DFT results

Q: What does HSE06, of the electrons alone, at long wavelengths give for cubic Cs2LiInF6 (space group Fm-3m)?
A: The optical birefringence is 0.000 and the refractive index is 1.510.